compound & space group & system & experimental value & method & result \\
\hline
monoclinic scandium oxide & - & uniaxially strained by +1.5% along [001], zero transverse strain & unstrained Sc2O3 (Ia-3): electronic permittivity 3.96 (square of refractive index); unstrained Sc2O3 (cubic, Ia-3): refractive index 1.9943 (at 589 nm) & DFT-r2SCAN & lowest optical phonon at the zone centre (negative if imaginary) 116.1 cm⁻¹; mean electronic relative permittivity 4.628; long-wavelength refractive index (mean over directions) 2.151 \\
SrCaPBr & R3m & - & - & DFT-r2SCAN & lowest optical phonon at the zone centre (negative if imaginary) 72.15 cm⁻¹; mean lattice thermal conductivity at 300 K 1.911 W/(m K); lattice thermal conductivity across the c axis at 300 K 2.227 W/(m K); lattice thermal conductivity along the c axis at 300 K 1.280 W/(m K); mean lattice thermal conductivity at 300 K with a single isotope of each element 1.925 W/(m K) \\